{"formula": "Ga₄Al₃N₃Sb₄", "sg": "#160", "xc": "HSE", "calculated band gap [eV]": 0.00}
{"formula": "Co2NiAl", "sg": "P4/mmm", "case": "at 12 GPa", "xc": "GGA-PBEsol", "calculated band gap [eV]": 0.00}